Calculated properties

At the DFT-r2SCAN level, MgZnSi2P4 (I-4) shows a mean on site force constant (Mg) of 120 N/m, a mean on site force constant (Zn) of 100 N/m, a mean on site force constant (Si) of 242 N/m and a mean on site force constant (P) of 199 N/m.

According to DFT-r2SCAN, Ag3F8 (P21/c) has a mean on site force constant (Ag) of 363 N/m and a mean on site force constant (F) of 122 N/m.